Ba2BiTe (P63/mmc); r2SCAN+rVV10; volume 44 Å³ per atom
In2TiBr6 (Fm-3m); r2SCAN+rVV10; total magnetic moment per atom 0.0 Bohr magnetons per atom
TiNi3Si2 (P6/mmm); r²SCAN; total magnetic moment per atom 0.3 Bohr magnetons per atom
CeCoGa5 (P4/mmm); r²SCAN; rigidity modulus 64.4 GPa; modulus of elasticity in tension 157 GPa
TiAl3-type Pd3In; r²SCAN; rigidity modulus 48 GPa; modulus of elasticity in tension 131 GPa
Ba2Cu4Zr3S10 (C2/m); PBEsol; total magnetic moment per atom 0.0 Bohr magnetons per atom
LaIrSe2S (Pnma); r2SCAN+rVV10; theoretical density 8.19 g cm⁻³; energy relative to competing phases 35 meV per atom; cohesion energy 5.46 eV atom⁻¹
LiOH·H2O (P1); HSE06; calculated energy band gap 6.7 eV
LiLaO2 (P4/mmm); r2SCAN+rVV10; volume 13 Å³ per atom
ordered Pb3Ge2Te2.5S2.5 (R3m); PBE; theoretical density 6.89 g cm⁻³; energy relative to competing phases 31 meV per atom; cohesion energy 3.34 eV atom⁻¹
Na2MnO2 (P-1); r²SCAN; theoretical density 3.23 g cm⁻³; cohesion energy 3.84 eV atom⁻¹
GdGaAl3 (I4mm); r²SCAN; total magnetic moment per atom 0.0 Bohr magnetons per atom
GdPtGa (P-62m); r²SCAN; rigidity modulus 37 GPa; modulus of elasticity in tension 101 GPa
Nb3CN2 (P-3m1); PBE; theoretical density 8.03 g cm⁻³; energy relative to competing phases 111 meV per atom; cohesion energy 7.40 eV atom⁻¹; DOS at EF 0.46 per eV per atom
AgCoF3 (R-3c), start: r²SCAN; DFT (r2SCAN); starting DFT (r2SCAN) gap for G0W0 0.95 eV
LiMnCrCl6 (P312); r²SCAN; theoretical density 2.81 g cm⁻³; energy relative to competing phases 26 meV per atom; cohesion energy 3.44 eV atom⁻¹
stannite copper manganese tin selenide; r²SCAN; calculated lowest direct bandgap 0.16 eV; vs measured: Cu2MnSnSe4 (kesterite, I-4): band gap 0.88 eV (direct)
EuNi5InAs2 (P4/mmm); r²SCAN; theoretical density 8.54 g cm⁻³; energy relative to competing phases 21 meV per atom; cohesion energy 4.21 eV atom⁻¹; DOS at EF 0.62 per eV per atom
BiAl4Se5 (P1); r2SCAN+rVV10 (remark: the crystal is unstable); reaction energy for release of solid selenium 1.58 eV per Se atom
CsKNaSb (R3m); BEEF-vdW; total magnetic moment per atom 0.0 Bohr magnetons per atom
MgNi3Ge2O8 (R-3m); r2SCAN+U; theoretical density 5.63 g cm⁻³; energy relative to competing phases -3 meV per atom
Zr6CuPb (Fm-3m); r²SCAN; theoretical density 7.94 g cm⁻³; cohesion energy 5.21 eV atom⁻¹; DOS at EF 0.69 per eV per atom
Na2CrO3 (Cmc21); r2SCAN+U; volume 14 Å³ per atom
CuBe2AlSe4 (Pc); HSE06; volume 19 Å³ per atom
Rb2OsO4 (I4/mmm); r²SCAN; compression modulus 73 GPa
RbYbBr3 (Pnma); PBE; total magnetic moment per atom 0.0 Bohr magnetons per atom
Ba2V3O9 (P21); r2SCAN+U; heat of formation -2.9 eV atom⁻¹
LuRe2OsSi2 (Amm2); r²SCAN; theoretical density 13.57 g cm⁻³; energy relative to competing phases 46 meV per atom; cohesion energy 6.63 eV atom⁻¹; DOS at EF 0.42 per eV per atom
2H-NaTaS2; r²SCAN; volume 18 Å³ per atom
HgAuF4 (P-1); r²SCAN; calculated energy band gap 1.6 eV
NaB3O5 (P21); r2SCAN+rVV10; heat of formation -2.6 eV atom⁻¹; vs measured: Na2B6O10 (phase not stated): formation enthalpy -1094.7 kcal/mol (polycrystal, 298 K, solution calorimetry)
(Br2)(Cl2)(ICl3) (P1); HSE06+D3; volume 31 Å³ per atom